{"compound": "La₂Bi₄O₈Te (001)", "space_group": "P4/mmm", "method": "r²SCAN+rVV10", "remark": "may be polar", "surface energy per unit area [J m⁻²]": 0.7}
{"compound": "La₃Cr₂N₆", "space_group": "I4/mmm", "system": "compare: mixture", "method": "PBEsol against the same mixture relaxed again", "PBEsol energy relative to the mixture of competing phases [meV per atom]": 14}
{"compound": "Zr2Ta2SnC3Sb", "space_group": "R3m", "method": "r²SCAN+rVV10", "mean atomic volume [Å3/atom]": 16}
{"compound": "chalcopyrite LiGaTe₂", "system": "start: r²SCAN", "method": "GW (G0W0@r²SCAN)", "calculated VBM–CBM gap [eV]": 3.0, "experiment": "band gap = 2.31 eV (chalcopyrite)"}